Sr3Cu2O5 (Immm), (112) surface, ending in SrO over SrO, from the bulk band edges; HSE06 hybrid DFT; ionization potential 4.27 eV
AgGaTeS (I2_12_12_1, #24), tellurium-site vacancy; DD-RSH-CAM (remark: further charges may be stable); transition level above valence band (+2/0) 0.57 eV; transition level below conduction band (+2/0) 1.31 eV; transition level above valence band (0/-2) 1.31 eV; transition level below conduction band (0/-2) 0.57 eV
(131)-oriented Sc3SbSe2 surface (C2/c, #15), Sc3SbSe2 termination above Sc3SbSe2; r2SCAN meta-GGA; outer atoms move out from slab middle (Se) 0.07 Å; outer atoms move out from slab middle (Sb) 0.42 Å
CdAl4Sb4S (R3m), neutral Sb vacancy, site 3a at 0 0 0.95, Sb-rich; r2SCAN+rVV10 (remark: ends as Cd on Sb's site beside a vacancy of Cd); formation energy 3.24 eV
(101)-oriented Sr3TiRuO7 surface (I4mm, #107), a half layer of Sr termination above O, Sr, O and TiO; r2SCAN meta-GGA; work function 2.41 eV
(310)-oriented UFe4P12 surface (Im-3, #204), P termination above 2 P and 2 P, from the bulk band edges; r2SCAN meta-GGA; electron affinity 4.47 eV
(010)-oriented AlTiW2O8 surface (P-1, #2), 2 O termination above AlTiO2, from the bulk band edges; r2SCAN+U; ionization potential 4.72 eV
Sr2Bi2Se5 (P-3m1, #164); r2SCAN+rVV10; layer electron affinity 4.92 eV; layer thickness between outermost nuclei 14.20 Å; layer strain when freed -0.3 %; layer spacing in the crystal 16.91 Å; shortest contact between layers 3.69 Å